Simulation summary

Ag substituting for W at the (112)[1-10] symmetric tilt grain boundary in C11b WSi2, one solute atom per 0.82 nm² | PBEsol (remark: not checked against measurements) | solute segregation energy to the energetically preferred site from a substitutional site in bulk WSi₂ (negative if bound) -0.87 eV